TiPdGe (space group Pnma), at 20 GPa by DFT (r2SCAN) => distance from germanium to the furthest atom in its first coordination sphere 2.711 Å, relative change in volume ΔV/V0 -9.290 %
monoclinic GeSi3TiZr (space group C2, monoclinic), under uniaxial strain of +3.6% in the [001] direction by DFT (r2SCAN) => distance from germanium to the furthest atom in its first coordination sphere 3.449 Å, average Poisson strain -0.695 %
GeClBr (space group C2/m), at 4 GPa by r2SCAN+rVV10 => distance from germanium to the furthest atom in its first coordination sphere 3.043 Å, relative change in volume ΔV/V0 -15.32 %
orthorhombic GeIn2P4Sn (space group Fmm2, orthorhombic), (001)-plane biaxial strain: -3% by DFT (r2SCAN) => distance from germanium to the furthest atom in its first coordination sphere 2.347 Å, strain perpendicular to the (001) plane 4.496 %
orthorhombic CGe7 (space group Pmm2, orthorhombic) by DFT (r2SCAN) => distance from germanium to the furthest atom in its first coordination sphere 2.513 Å
orthorhombic As2GeTi4Zr2 (space group Amm2, orthorhombic) by DFT (r2SCAN) => distance from germanium to the furthest atom in its first coordination sphere 3.069 Å
orthorhombic yttrium copper germanide Y2CuGe6 (space group Amm2, orthorhombic), under uniaxial strain of +2% in the [010] direction by DFT (r2SCAN) => distance from germanium to the furthest atom in its first coordination sphere 2.536 Å, average Poisson strain -0.426 %
monoclinic C4Ge5Si7 (space group Pm, monoclinic), under uniaxial strain of -1% in the [001] direction by DFT (r2SCAN) => distance from germanium to the furthest atom in its first coordination sphere 2.384 Å, average Poisson strain 0.251 %